Relaxed structures from a DFT study of Mg on Si's site at the Si core of the basal 90° Shockley partial in SiC (P63mc)

They can include metastable forms and reference structures, such as a clean host or a free molecule. Learned potentials proposed many of the starting structures, and made any amorphous part.

The defect in the dipole's cell (C448MgSi447), relaxed in r2SCAN:
896
Lattice="19.5304 -20.1947 -1.4829 17.7455 20.1947 1.5496 0 0 12.3107" pbc="T T T"
C 7.01 -2.979 -0.083
Si 5.33 -2.254 -0.098
C 19.106 -17.967 -0.011
Si 20.901 -17.347 -0.02
C 20.986 -15.451 0.001
C 15.691 -15.416 0.012
Si 17.466 -14.798 0.008
Si 22.776 -14.83 0.002
C 17.5 -12.903 0.023
C 22.815 -12.924 0.025
Si 15.738 -12.27 0.026
Si 21.042 -12.289 0.025
Si 26.388 -12.321 0.044
C 10.427 -10.409 0.028
C 15.736 -10.39 0.04
C 21.051 -10.392 0.039
C 26.397 -10.403 0.048
Si 13.963 -9.773 0.038
Si 19.272 -9.759 0.042
Si 24.616 -9.757 0.044
C 8.646 -7.949 0.006
Si 10.418 -7.354 0.038
C 31.795 -5.298 0.026
Si 6.932 -4.852 -0.031
C 33.718 -2.82 0.01
Si 31.95 -2.116 0.032
C 13.94 -7.895 0.052
C 19.249 -7.862 0.056
C 24.608 -7.841 0.053
C 29.968 -7.83 0.05
Si 15.696 -7.255 0.058
Si 21.02 -7.233 0.056
Si 26.391 -7.194 0.056
C 10.411 -5.505 0.061
C 15.644 -5.372 0.078
C 20.967 -5.34 0.069
C 26.367 -5.276 0.064
Si 12.137 -4.816 0.081
Si 17.392 -4.726 0.077
Si 22.736 -4.699 0.07
Si 28.16 -4.612 0.062
C 12.084 -2.931 0.125
C 17.279 -2.833 0.094
C 22.626 -2.801 0.087
C 28.115 -2.659 0.081
Si 15.483 -2.218 0.11
Si 20.797 -2.189 0.087
Si 26.198 -2.118 0.081
C 15.26 -0.333 0.137
C 20.591 -0.304 0.102
C 25.808 -0.259 0.054
C 32.272 -0.315 0.111
Si 18.778 0.323 0.104
Si 10.319 -2.407 0.154
Si 13.431 0.279 0.189
Si 28.736 0.609 0.225
C 9.898 -0.574 0.451
C 8.309 -0.559 1.102
Si 7.888 -2.391 1.442
C 2.929 -0.319 1.425
Si 4.756 0.291 1.373
C 4.938 2.182 1.437
Si 6.778 2.765 1.441
Si 18.252 -17.331 1.533
C 23.658 -15.473 1.537
C 18.331 -15.438 1.545
Si 20.112 -14.812 1.543
Si 7.764 -7.349 1.539
C 7.777 -5.494 1.522
C 4.434 -2.876 1.453
Si 2.708 -2.214 1.46
Si 34.66 -2.177 1.542
C 34.896 -0.286 1.536
Si 36.686 0.333 1.53
Si 26.67 0.58 1.469
Si 33.373 2.888 1.548
C 6.821 4.673 1.495
C 12.206 9.776 1.55
Si 10.429 10.434 1.542
C 15.797 12.308 1.535
C 21.098 12.282 1.536
Si 17.581 12.933 1.532
Si 22.869 12.888 1.536
Si 12.234 12.985 1.526
C 17.639 14.824 1.514
C 22.906 14.763 1.514
Si 14.09 15.49 1.511
Si 19.429 15.453 1.507
C 19.549 17.349 1.479
Si 17.802 17.998 1.486
Si 14.838 -14.773 1.551
C 14.854 -12.889 1.564
C 20.152 -12.912 1.561
C 25.488 -12.949 1.577
Si 13.092 -12.26 1.567
Si 18.384 -12.281 1.564
Si 23.712 -12.3 1.568
C 13.088 -10.396 1.576
C 18.388 -10.391 1.578
C 23.724 -10.394 1.581
Si 11.313 -9.801 1.57
Si 16.614 -9.761 1.58
Si 21.941 -9.758 1.581
Si 27.29 -9.757 1.59
C 11.301 -7.94 1.578
C 16.587 -7.871 1.595
C 21.926 -7.852 1.593
C 27.293 -7.83 1.592
Si 13.053 -7.294 1.593
Si 18.351 -7.242 1.597
Si 23.704 -7.216 1.594
Si 29.079 -7.188 1.592
C 13.018 -5.42 1.616
C 18.294 -5.353 1.612
C 23.664 -5.314 1.606
C 29.092 -5.263 1.587
Si 9.54 -4.916 1.601
Si 14.751 -4.75 1.621
Si 20.053 -4.715 1.611
Si 25.444 -4.657 1.611
Si 30.925 -4.673 1.58
C 14.652 -2.857 1.648
C 19.937 -2.822 1.623
C 30.997 -2.783 1.573
C 25.359 -2.748 1.636
Si 18.128 -2.202 1.632
Si 23.502 -2.164 1.627
Si 29.223 -2.111 1.573
C 17.928 -0.316 1.644
C 23.288 -0.278 1.644
C 29.696 -0.242 1.553
Si 21.451 0.34 1.636
Si 31.507 0.381 1.552
C 10.512 2.084 1.646
C 15.944 2.202 1.636
C 21.268 2.228 1.612
C 31.594 2.283 1.562
C 26.43 2.414 1.587
Si 12.306 2.768 1.641
Si 17.707 2.837 1.62
Si 23.005 2.876 1.597
Si 28.165 3.05 1.556
C 12.239 4.671 1.598
C 17.619 4.726 1.596
C 22.932 4.756 1.586
C 28.183 4.884 1.578
Si 8.627 5.284 1.559
Si 14.023 5.331 1.595
Si 19.383 5.365 1.589
Si 24.676 5.422 1.577
Si 29.952 5.476 1.569
C 8.636 7.215 1.553
C 13.993 7.238 1.573
C 19.342 7.257 1.573
C 24.649 7.294 1.571
C 29.953 7.339 1.581
Si 12.205 7.863 1.566
Si 17.56 7.88 1.571
Si 22.873 7.892 1.57
Si 28.181 7.93 1.575
C 17.55 9.77 1.555
C 22.857 9.764 1.559
Si 15.775 10.408 1.551
Si 21.089 10.396 1.553
Si 26.396 10.384 1.566
C 9.556 -3.086 1.665
Si 12.867 -2.259 1.673
Si 16.112 0.309 1.665
C 12.58 -0.376 1.755
Si 10.706 0.186 1.889
Si 7.49 0.206 2.75
C 5.619 -0.361 2.883
Si 6.932 -4.852 3.046
C 7.009 -2.979 2.995
Si 5.33 -2.254 2.979
Si 2.074 0.32 2.977
C 7.686 2.104 2.97
C 2.243 2.212 2.997
Si 4.056 2.824 2.985
Si 5.93 5.328 3.036
Si 22.066 15.422 3.045
Si 16.772 15.468 3.05
C 16.888 17.363 3.03
C 19.108 -17.968 3.069
Si 20.903 -17.346 3.06
C 20.986 -15.451 3.079
C 15.691 -15.417 3.088
Si 17.467 -14.798 3.087
Si 22.777 -14.83 3.08
C 17.5 -12.904 3.1
C 22.815 -12.924 3.102
Si 15.737 -12.272 3.104
Si 21.041 -12.288 3.103
Si 26.389 -12.321 3.122
C 10.428 -10.409 3.107
C 15.736 -10.391 3.115
C 21.052 -10.391 3.117
C 26.398 -10.403 3.126
Si 13.964 -9.771 3.117
Si 19.272 -9.759 3.119
Si 24.618 -9.754 3.122
C 8.646 -7.95 3.084
C 13.941 -7.894 3.13
C 19.25 -7.862 3.133
C 24.614 -7.836 3.131
C 29.973 -7.836 3.132
Si 10.418 -7.354 3.117
Si 15.696 -7.255 3.136
Si 21.021 -7.232 3.133
Si 26.399 -7.19 3.133
C 10.41 -5.506 3.139
C 20.968 -5.339 3.146
C 26.387 -5.267 3.138
C 31.813 -5.327 3.12
Si 22.737 -4.696 3.145
Si 28.192 -4.609 3.125
C 33.739 -2.813 3.096
C 28.203 -2.644 3.116
Si 31.978 -2.152 3.1
Si 26.308 -2.089 3.148
C 32.278 -0.261 3.105
Si 34.068 0.347 3.08
Si 29.106 0.562 3.052
C 34.214 2.243 3.089
C 23.891 2.266 3.145
C 28.985 2.37 3.098
Si 9.545 2.691 3.137
Si 20.368 2.851 3.147
Si 25.588 2.975 3.14
Si 30.793 2.957 3.09
C 9.53 4.624 3.116
C 14.939 4.709 3.138
C 20.284 4.736 3.129
C 25.556 4.833 3.125
C 30.804 4.822 3.105
Si 11.322 5.295 3.128
Si 16.713 5.354 3.131
Si 22.038 5.38 3.124
Si 27.303 5.481 3.113
C 11.312 7.218 3.107
C 16.673 7.251 3.112
C 22 7.265 3.111
C 27.296 7.336 3.114
Si 9.531 7.861 3.093
Si 14.885 7.873 3.109
Si 20.222 7.883 3.109
Si 25.52 7.916 3.11
C 9.536 9.783 3.082
C 14.881 9.772 3.092
C 20.208 9.766 3.095
C 25.509 9.775 3.104
Si 13.103 10.418 3.085
Si 18.437 10.404 3.091
Si 23.736 10.387 3.096
C 13.121 12.332 3.069
C 18.455 12.299 3.074
C 23.737 12.259 3.08
Si 14.916 12.946 3.07
Si 20.231 12.919 3.071
C 14.969 14.84 3.055
C 20.286 14.807 3.05
C 15.644 -5.372 3.155
Si 12.137 -4.816 3.159
Si 17.391 -4.726 3.154
C 12.083 -2.932 3.203
C 17.278 -2.834 3.17
C 22.626 -2.8 3.157
Si 10.319 -2.407 3.232
Si 15.482 -2.218 3.187
Si 20.799 -2.191 3.16
C 15.259 -0.333 3.213
C 20.602 -0.306 3.166
C 26.155 -0.182 3.181
Si 18.784 0.323 3.174
Si 24.153 0.401 3.165
C 13.249 2.171 3.191
C 18.617 2.215 3.158
Si 15.023 2.818 3.17
Si 13.43 0.279 3.266
C 9.897 -0.574 3.529
C 8.309 -0.559 4.179
C 4.434 -2.876 4.531
Si 7.888 -2.391 4.52
Si 2.709 -2.214 4.54
C 2.932 -0.319 4.506
Si 4.758 0.291 4.452
C 4.939 2.182 4.515
Si 6.778 2.765 4.519
Si 18.247 -17.332 4.612
C 23.658 -15.473 4.615
C 18.329 -15.438 4.623
Si 14.838 -14.768 4.632
Si 20.111 -14.813 4.621
C 14.858 -12.885 4.641
C 20.151 -12.913 4.638
Si 13.093 -12.261 4.642
Si 18.383 -12.281 4.642
Si 23.712 -12.3 4.645
Si 11.313 -9.801 4.649
Si 7.764 -7.349 4.616
C 7.777 -5.494 4.6
C 31.009 -2.772 4.644
Si 34.67 -2.183 4.635
Si 29.229 -2.091 4.634
C 34.896 -0.291 4.624
C 29.673 -0.216 4.562
Si 36.693 0.333 4.613
Si 31.481 0.4 4.608
C 31.59 2.289 4.628
Si 33.374 2.89 4.628
C 6.821 4.674 4.573
C 28.183 4.874 4.641
Si 8.627 5.284 4.637
Si 29.953 5.463 4.647
C 8.637 7.215 4.631
Si 12.206 7.862 4.644
Si 17.56 7.88 4.648
Si 22.87 7.896 4.649
C 12.208 9.775 4.628
C 17.55 9.77 4.633
C 22.855 9.766 4.637
Si 10.43 10.43 4.621
Si 15.775 10.408 4.629
Si 21.087 10.398 4.631
Si 26.396 10.383 4.644
C 15.796 12.309 4.613
C 21.097 12.283 4.614
Si 17.581 12.933 4.61
Si 22.868 12.888 4.614
Si 12.242 12.968 4.612
C 17.639 14.824 4.592
C 22.905 14.764 4.592
Si 14.1 15.484 4.594
Si 19.43 15.453 4.585
C 19.551 17.349 4.557
Si 17.806 17.997 4.564
C 18.012 19.892 4.55
C 25.488 -12.95 4.654
C 13.088 -10.397 4.651
C 18.388 -10.391 4.655
C 23.724 -10.393 4.657
Si 16.613 -9.761 4.657
Si 21.942 -9.757 4.658
Si 27.291 -9.756 4.668
C 11.301 -7.941 4.656
C 16.587 -7.871 4.672
C 21.928 -7.85 4.67
C 27.295 -7.828 4.67
Si 13.053 -7.294 4.671
Si 18.351 -7.242 4.673
Si 23.707 -7.213 4.671
Si 29.081 -7.186 4.67
C 13.018 -5.421 4.694
C 18.294 -5.353 4.688
C 23.669 -5.309 4.678
C 29.096 -5.253 4.666
Si 9.54 -4.916 4.679
Si 14.751 -4.75 4.698
Si 20.052 -4.715 4.686
Si 30.931 -4.673 4.658
Si 25.452 -4.646 4.674
C 9.556 -3.086 4.742
C 14.652 -2.857 4.725
C 19.935 -2.821 4.695
C 25.377 -2.731 4.676
Si 18.127 -2.202 4.707
Si 23.51 -2.161 4.685
C 17.93 -0.316 4.714
C 23.298 -0.275 4.687
Si 16.112 0.31 4.739
Si 21.456 0.341 4.691
C 10.512 2.084 4.723
C 15.945 2.202 4.712
C 21.264 2.228 4.686
C 26.437 2.395 4.695
Si 12.306 2.768 4.718
Si 17.708 2.837 4.695
Si 22.998 2.877 4.685
Si 28.166 3.033 4.662
C 12.24 4.671 4.676
C 17.62 4.725 4.672
C 22.929 4.759 4.665
Si 14.023 5.331 4.672
Si 19.384 5.365 4.666
Si 24.667 5.437 4.66
C 13.994 7.238 4.651
C 19.343 7.257 4.65
C 24.644 7.303 4.651
C 29.954 7.329 4.652
Si 28.181 7.931 4.652
Si 12.867 -2.259 4.751
C 12.58 -0.376 4.832
Si 26.694 0.562 4.906
Si 10.706 0.186 4.966
Si 7.491 0.206 5.829
C 5.62 -0.361 5.962
Si 28.837 0.562 6.024
C 7.686 2.104 6.048
C 19.102 -17.968 6.148
Si 20.898 -17.347 6.138
Si 6.932 -4.852 6.124
C 7.01 -2.979 6.073
Si 5.33 -2.254 6.058
C 32.241 -0.262 6.128
Si 2.073 0.32 6.057
C 2.242 2.212 6.076
Si 4.055 2.824 6.064
Si 5.93 5.328 6.114
Si 20.231 12.919 6.149
C 14.972 14.841 6.138
C 20.285 14.807 6.129
Si 22.066 15.422 6.123
Si 16.775 15.466 6.131
C 16.894 17.362 6.112
C 20.984 -15.452 6.156
C 15.69 -15.417 6.165
Si 17.463 -14.799 6.166
Si 22.775 -14.83 6.157
C 17.5 -12.903 6.178
C 22.815 -12.924 6.179
Si 15.738 -12.27 6.182
Si 21.041 -12.289 6.179
Si 26.388 -12.321 6.2
C 10.426 -10.411 6.185
C 15.736 -10.39 6.193
C 21.051 -10.392 6.193
C 26.397 -10.403 6.203
Si 13.963 -9.774 6.195
Si 19.272 -9.759 6.196
Si 24.617 -9.754 6.199
C 8.646 -7.949 6.161
C 13.94 -7.895 6.208
C 19.249 -7.861 6.209
C 24.613 -7.836 6.207
C 29.972 -7.836 6.21
Si 10.418 -7.354 6.195
Si 15.695 -7.256 6.213
Si 21.021 -7.232 6.21
Si 26.396 -7.188 6.208
C 10.411 -5.505 6.217
C 15.644 -5.372 6.232
C 20.968 -5.339 6.221
C 26.379 -5.264 6.211
C 31.81 -5.324 6.2
Si 12.137 -4.816 6.237
Si 17.391 -4.726 6.231
Si 22.736 -4.696 6.217
Si 28.178 -4.593 6.197
C 17.279 -2.833 6.246
C 22.625 -2.798 6.219
C 33.731 -2.81 6.179
C 28.167 -2.61 6.177
Si 20.798 -2.189 6.229
Si 26.226 -2.088 6.237
Si 31.965 -2.149 6.18
C 20.598 -0.303 6.229
Si 18.781 0.324 6.244
Si 34.045 0.349 6.16
C 18.614 2.215 6.235
C 34.208 2.243 6.164
C 23.87 2.258 6.228
C 29.023 2.407 6.17
Si 9.546 2.691 6.215
Si 15.023 2.818 6.247
Si 20.365 2.85 6.225
Si 25.564 2.985 6.224
Si 30.782 2.96 6.179
C 9.53 4.624 6.194
C 14.939 4.709 6.215
C 20.282 4.736 6.207
C 25.546 4.84 6.2
C 30.815 4.831 6.177
Si 11.322 5.295 6.206
Si 16.713 5.353 6.208
Si 22.036 5.381 6.204
Si 27.302 5.475 6.186
C 11.312 7.218 6.185
C 16.674 7.251 6.19
C 21.999 7.266 6.19
C 27.295 7.332 6.188
Si 9.531 7.86 6.171
Si 14.886 7.872 6.187
Si 20.222 7.883 6.187
Si 25.52 7.914 6.19
C 9.537 9.782 6.16
C 14.883 9.771 6.171
C 20.207 9.766 6.173
C 25.51 9.774 6.184
Si 13.105 10.414 6.166
Si 18.437 10.404 6.169
Si 23.736 10.387 6.174
C 13.125 12.324 6.154
C 18.454 12.299 6.152
C 23.737 12.259 6.157
Si 14.918 12.945 6.151
C 12.083 -2.932 6.281
Si 10.319 -2.407 6.309
Si 15.482 -2.218 6.264
C 15.26 -0.333 6.289
C 25.831 -0.233 6.338
Si 13.431 0.279 6.342
Si 24.051 0.367 6.272
C 13.25 2.171 6.268
C 9.898 -0.574 6.606
C 8.31 -0.559 7.257
Si 4.757 0.291 7.531
C 4.434 -2.876 7.609
Si 7.889 -2.391 7.598
Si 2.709 -2.214 7.618
C 2.93 -0.319 7.585
C 29.612 -0.212 7.592
C 4.939 2.182 7.593
Si 6.778 2.765 7.597
C 19.55 17.349 7.637
Si 17.805 17.998 7.648
C 18.011 19.892 7.632
Si 18.232 -17.335 7.69
C 23.657 -15.474 7.692
C 18.329 -15.438 7.701
Si 14.836 -14.767 7.709
Si 20.109 -14.814 7.698
C 14.858 -12.882 7.717
C 20.152 -12.912 7.715
C 25.488 -12.95 7.732
Si 13.093 -12.266 7.719
Si 18.385 -12.278 7.719
Si 23.711 -12.3 7.723
C 13.087 -10.399 7.73
C 18.389 -10.389 7.731
C 23.723 -10.394 7.734
Si 11.313 -9.803 7.726
Si 16.614 -9.76 7.735
Si 21.939 -9.759 7.735
Si 27.289 -9.756 7.744
C 11.301 -7.941 7.734
C 16.587 -7.87 7.749
C 21.923 -7.855 7.747
C 27.291 -7.829 7.746
Si 7.765 -7.349 7.694
Si 13.053 -7.294 7.748
Si 23.7 -7.219 7.748
Si 29.075 -7.183 7.744
C 7.778 -5.494 7.678
C 29.083 -5.254 7.736
Si 30.915 -4.663 7.732
C 30.976 -2.773 7.71
Si 34.652 -2.175 7.723
Si 29.197 -2.075 7.7
C 34.879 -0.284 7.701
Si 36.677 0.334 7.69
Si 31.421 0.382 7.665
C 31.587 2.283 7.698
Si 33.361 2.884 7.71
Si 28.171 3.036 7.711
C 6.821 4.673 7.651
C 22.926 4.759 7.746
C 28.181 4.879 7.715
Si 8.627 5.284 7.715
Si 14.023 5.331 7.75
Si 19.383 5.365 7.744
Si 24.67 5.427 7.745
Si 29.952 5.471 7.716
C 8.636 7.215 7.709
C 13.994 7.238 7.729
C 19.342 7.257 7.728
C 24.647 7.297 7.733
C 29.952 7.337 7.724
Si 12.206 7.862 7.723
Si 17.56 7.88 7.726
Si 22.871 7.893 7.728
Si 28.181 7.927 7.729
C 12.207 9.776 7.708
C 17.55 9.77 7.711
C 22.857 9.765 7.715
Si 10.43 10.431 7.699
Si 15.775 10.408 7.707
Si 21.088 10.397 7.709
Si 26.396 10.383 7.722
C 15.796 12.31 7.693
C 21.098 12.283 7.691
Si 17.581 12.933 7.689
Si 22.869 12.888 7.692
Si 12.241 12.97 7.692
C 17.639 14.825 7.673
C 22.906 14.763 7.67
Si 14.096 15.487 7.677
Si 19.43 15.453 7.665
Si 18.351 -7.241 7.751
C 13.018 -5.421 7.771
C 18.295 -5.353 7.766
C 23.655 -5.32 7.755
Si 9.54 -4.916 7.757
Si 14.752 -4.75 7.776
Si 20.053 -4.714 7.763
Si 25.433 -4.667 7.751
C 9.557 -3.086 7.82
C 14.653 -2.857 7.803
C 19.938 -2.82 7.771
C 25.326 -2.771 7.752
Si 12.868 -2.259 7.829
Si 18.128 -2.201 7.783
Si 23.474 -2.165 7.765
C 17.928 -0.315 7.789
C 23.198 -0.285 7.786
Si 16.112 0.31 7.815
Si 21.411 0.337 7.781
C 10.513 2.084 7.801
C 15.943 2.202 7.789
C 21.253 2.228 7.768
C 26.425 2.404 7.75
Si 12.307 2.768 7.796
Si 17.705 2.837 7.773
Si 22.99 2.876 7.765
C 12.24 4.671 7.754
C 17.619 4.725 7.75
C 12.582 -0.376 7.91
Si 26.582 0.552 7.906
Si 10.707 0.186 8.044
Si 7.491 0.206 8.906
C 5.62 -0.361 9.039
Si 28.706 0.587 8.998
Si 5.33 -2.254 9.135
C 32.233 -0.309 9.103
Si 2.066 0.32 9.134
C 7.687 2.103 9.125
Si 4.053 2.823 9.141
C 19.097 -17.969 9.223
Si 20.895 -17.348 9.214
C 20.983 -15.452 9.233
C 15.707 -15.391 9.244
Si 17.468 -14.787 9.242
Si 22.774 -14.831 9.235
C 8.646 -7.95 9.239
Si 6.932 -4.852 9.202
C 7.01 -2.979 9.15
C 28.104 -2.655 9.226
Si 31.936 -2.108 9.235
Si 33.974 0.346 9.235
C 2.239 2.212 9.153
C 34.195 2.245 9.245
C 29.02 2.396 9.23
C 30.805 4.847 9.238
Si 5.929 5.328 9.191
Si 9.531 7.861 9.249
C 9.536 9.784 9.238
C 14.881 9.773 9.249
Si 13.103 10.419 9.246
Si 18.437 10.404 9.247
C 13.121 12.334 9.238
C 18.455 12.299 9.23
C 23.738 12.258 9.235
Si 14.916 12.948 9.231
Si 20.231 12.919 9.227
C 14.967 14.842 9.219
C 20.286 14.807 9.207
Si 22.066 15.422 9.201
Si 16.77 15.469 9.21
C 16.884 17.365 9.192
C 17.506 -12.894 9.256
C 22.814 -12.924 9.257
Si 15.74 -12.27 9.259
Si 21.041 -12.289 9.257
Si 26.388 -12.32 9.277
C 10.428 -10.413 9.262
C 15.737 -10.389 9.271
C 21.05 -10.393 9.271
C 26.396 -10.403 9.281
Si 13.963 -9.774 9.272
Si 19.271 -9.759 9.274
Si 24.615 -9.757 9.277
C 13.94 -7.895 9.285
C 19.247 -7.862 9.287
C 24.607 -7.841 9.285
C 29.967 -7.827 9.287
Si 10.419 -7.354 9.272
Si 15.696 -7.255 9.291
Si 21.018 -7.234 9.288
Si 26.39 -7.195 9.286
C 10.411 -5.506 9.294
C 15.645 -5.371 9.31
C 20.964 -5.341 9.3
C 26.365 -5.279 9.288
C 31.791 -5.294 9.287
Si 12.138 -4.816 9.314
Si 17.392 -4.726 9.309
Si 22.731 -4.702 9.298
Si 28.155 -4.605 9.263
C 17.282 -2.832 9.325
C 22.614 -2.807 9.307
C 33.709 -2.816 9.263
Si 15.484 -2.217 9.342
Si 20.789 -2.189 9.313
Si 26.183 -2.119 9.285
C 20.567 -0.305 9.319
Si 18.768 0.323 9.329
Si 24.005 0.359 9.332
C 13.25 2.171 9.346
C 18.608 2.215 9.314
C 23.873 2.253 9.306
Si 9.546 2.691 9.293
Si 15.024 2.818 9.326
Si 20.357 2.851 9.304
Si 25.586 2.95 9.301
Si 30.793 2.965 9.257
C 9.53 4.624 9.272
C 14.939 4.709 9.294
C 20.279 4.736 9.286
C 25.556 4.815 9.288
Si 11.322 5.295 9.284
Si 16.713 5.353 9.287
Si 22.033 5.382 9.281
Si 27.31 5.461 9.268
C 11.312 7.218 9.263
C 16.673 7.251 9.268
C 21.998 7.266 9.268
C 27.298 7.323 9.269
Si 14.885 7.873 9.265
Si 20.221 7.883 9.265
Si 25.524 7.912 9.268
C 20.207 9.766 9.25
C 25.511 9.772 9.261
Si 23.738 10.386 9.252
C 12.084 -2.932 9.359
Si 10.319 -2.407 9.387
C 15.263 -0.332 9.368
C 25.766 -0.263 9.353
Si 13.432 0.279 9.421
C 9.899 -0.574 9.684
C 8.31 -0.559 10.335
Si 4.756 0.291 10.607
C 4.434 -2.876 10.686
Si 7.889 -2.391 10.675
Si 2.708 -2.214 10.694
C 2.93 -0.319 10.66
C 4.938 2.182 10.67
Si 6.777 2.765 10.674
C 6.821 4.673 10.728
C 17.639 14.825 10.749
C 22.906 14.763 10.748
Si 19.429 15.453 10.741
C 19.548 17.35 10.714
Si 17.801 17.998 10.724
C 18.001 19.892 10.708
Si 18.236 -17.334 10.764
C 23.657 -15.474 10.77
C 18.33 -15.437 10.778
Si 14.838 -14.763 10.783
Si 20.11 -14.813 10.777
C 14.859 -12.88 10.797
C 20.152 -12.912 10.794
C 25.488 -12.95 10.809
Si 13.093 -12.265 10.798
Si 18.385 -12.278 10.797
Si 23.711 -12.301 10.801
C 13.087 -10.399 10.807
C 18.389 -10.389 10.812
C 23.722 -10.395 10.813
Si 11.313 -9.802 10.803
Si 16.613 -9.761 10.813
Si 21.939 -9.76 10.813
Si 27.289 -9.755 10.823
C 11.301 -7.941 10.811
C 16.587 -7.871 10.828
C 21.922 -7.855 10.825
C 27.289 -7.827 10.825
Si 7.765 -7.349 10.771
Si 13.053 -7.294 10.825
Si 18.351 -7.242 10.83
Si 23.699 -7.221 10.826
Si 29.072 -7.175 10.823
C 7.778 -5.494 10.755
C 13.018 -5.421 10.849
C 18.295 -5.353 10.845
C 23.655 -5.321 10.836
C 29.066 -5.237 10.818
Si 9.54 -4.916 10.834
Si 20.053 -4.715 10.844
Si 25.434 -4.67 10.834
Si 30.877 -4.603 10.811
C 25.335 -2.772 10.843
C 30.885 -2.641 10.799
Si 23.473 -2.168 10.848
Si 34.648 -2.18 10.786
Si 28.962 -2.057 10.802
C 34.855 -0.289 10.768
C 28.58 -0.172 10.787
Si 36.661 0.333 10.763
Si 26.632 0.401 10.836
Mg 31.215 0.391 10.774
C 21.251 2.227 10.844
C 26.485 2.294 10.824
C 31.591 2.447 10.788
Si 22.987 2.876 10.835
Si 33.341 2.907 10.784
Si 28.198 2.993 10.793
C 12.24 4.671 10.831
C 17.619 4.725 10.829
C 22.925 4.759 10.821
C 28.188 4.848 10.801
Si 8.627 5.284 10.793
Si 14.023 5.331 10.828
Si 19.382 5.365 10.823
Si 24.668 5.429 10.814
Si 29.96 5.453 10.798
C 8.636 7.215 10.786
C 13.993 7.239 10.806
C 19.342 7.256 10.807
C 24.645 7.298 10.807
C 29.954 7.325 10.807
Si 12.204 7.863 10.8
Si 17.56 7.88 10.804
Si 22.871 7.894 10.804
Si 28.184 7.924 10.807
C 12.205 9.777 10.785
C 17.55 9.77 10.788
C 22.857 9.765 10.792
Si 10.428 10.435 10.777
Si 15.775 10.408 10.785
Si 21.088 10.397 10.787
Si 26.397 10.382 10.799
C 15.797 12.308 10.769
C 21.098 12.283 10.769
Si 17.581 12.933 10.766
Si 22.869 12.887 10.769
Si 12.232 12.988 10.775
Si 14.086 15.494 10.757
Si 14.752 -4.749 10.854
C 9.557 -3.086 10.898
C 14.653 -2.857 10.881
C 19.938 -2.82 10.857
Si 12.868 -2.259 10.906
Si 18.128 -2.201 10.865
C 17.928 -0.315 10.877
C 23.183 -0.29 10.861
Si 16.112 0.31 10.899
Si 21.403 0.335 10.859
C 10.513 2.084 10.879
C 15.943 2.202 10.869
Si 12.307 2.768 10.873
Si 17.705 2.837 10.853
C 12.582 -0.376 10.988
Si 10.707 0.186 11.122
Si 7.491 0.206 11.983
C 5.619 -0.361 12.116
Si 2.067 0.32 12.207
C 7.686 2.103 12.202
C 2.24 2.212 12.229
Si 4.054 2.823 12.218
Si 34.002 0.345 12.31
C 34.2 2.245 12.319
Si 25.588 2.953 12.345
Si 30.801 2.976 12.316
C 9.53 4.624 12.349
C 25.557 4.816 12.34
Si 5.93 5.328 12.269
Si 27.31 5.463 12.337
C 11.311 7.218 12.34
C 16.673 7.251 12.346
C 21.999 7.265 12.345
C 27.299 7.323 12.344
Si 9.53 7.861 12.326
Si 14.885 7.873 12.343
Si 20.221 7.883 12.343
Si 25.524 7.912 12.343
C 9.535 9.784 12.315
C 14.881 9.772 12.326
C 20.208 9.766 12.328
C 25.512 9.772 12.338
Si 13.103 10.418 12.321
Si 18.437 10.404 12.324
Si 23.738 10.385 12.329
C 13.122 12.331 12.307
C 18.456 12.299 12.307
C 23.738 12.258 12.313
Si 14.917 12.946 12.305
Si 20.232 12.919 12.304
C 14.968 14.836 12.291
C 20.286 14.807 12.284
Si 22.066 15.422 12.278
Si 16.769 15.469 12.285
C 16.883 17.365 12.265
Si 24.037 0.36 12.373
C 13.249 2.171 12.424
C 18.613 2.214 12.395
C 23.879 2.253 12.365
C 29.031 2.417 12.355
Si 9.546 2.691 12.37
Si 15.023 2.818 12.404
Si 20.364 2.85 12.383
C 14.939 4.709 12.372
C 20.282 4.735 12.365
C 30.809 4.852 12.357
Si 11.322 5.295 12.361
Si 16.712 5.353 12.365
Si 22.035 5.381 12.358
C 18.003 19.892 13.777
